Computed values

Calculations on Σ3 (111)[11̄0] symmetric tilt grain boundary of CsCl-structured NiAl with substitutional Zn on Ni sites (areal solute density 3.52 atoms/nm²) with r²SCAN yield a minimum Zn–Ni separation of 2.32 Å, a minimum Zn–Al separation of 2.53 Å, a Q_Bader of solute Zn of -1.00 e and a normal expansion relative to the clean grain boundary of 0.12 Å.